[DFT-HSE06] orthorhombic UO2 in Cmce, no. 64: formation energy per atom = -3.80 eV atom⁻¹ [lab value: UO2 (CaF2 type, Fm-3m): formation enthalpy -1084 kJ/mol (298 K)]
[r2SCAN+rVV10] tetragonal Mn3Sb2 in P42/mcm, no. 132: maximum local moment m_max = 4.17 Bohr magnetons, μ_0M_s = 0.00 T, energy of the lowest non-ferromagnetic order relative to the ferromagnetic state = -318.5 meV per magnetic atom
[DFT-r2SCAN] cubic Ni2AlO4 in Fd-3m, no. 227 (remark: the magnetic order is undecided): net magnetization = 0.43 Bohr magnetons per atom
[DD-RSH-CAM with spin-orbit coupling] Cs2AgRhCl6 in Fm-3m: calculated electronic band gap = 3.47 eV
[DFT-HSE06] monoclinic GaRuO4 in P21/c, no. 14: calculated electronic band gap = 1.74 eV
[r2SCANh] tetragonal NaLiS in P4/nmm, no. 129: calculated Eg^dir = 4.47 eV, crystal density = 1.97 g/cm3, energy above the lowest-energy combination of other phases = -11 meV per atom
[DFT-HSE06] hexagonal PtS2 in P63mc, no. 186: calculated Eg^dir = 1.83 eV
[DFT-r2SCAN] cubic MnCo2Ni in Fm-3m, no. 225: crystal density = 8.39 g/cm3, atomisation energy per atom = 4.32 eV atom⁻¹, total DOS at the Fermi energy = 1.006 per eV per atom
[DFT-r2SCAN] monoclinic LuThPt2 in P21/m, no. 11: calculated electronic band gap = 0.00 eV
[DFT-r2SCAN] I-Cu2WS4: crystal density = 4.68 g/cm3, energy above the lowest-energy combination of other phases = 7 meV per atom, atomisation energy per atom = 4.49 eV atom⁻¹
[r2SCAN+rVV10] rhombohedral K3Na2Se4I in R-3m, no. 166: crystal density = 3.11 g/cm3, atomisation energy per atom = 2.89 eV atom⁻¹
[DFT-HSE06] TaBO4 in Pmmn: formation energy per atom = -2.69 eV atom⁻¹